ωB97X-D3(BJ) gives gaseous Se2⁻ (doublet, anion of: diselenium) a per-atom Se Hirshfeld charge of -0.50 e and a Hirshfeld spin population on each Se atom of 0.50.